With r2SCAN, we obtain for monoclinic Li2Sr4Al2Ta2ON8 [P2_1/c] a conduction-band effective mass at 13° from the normal to the (001) plane of 0.41 m_e, an electron effective mass m_e* at 13° from a of 0.56 m_e and an electron effective mass along b of 0.57 m_e.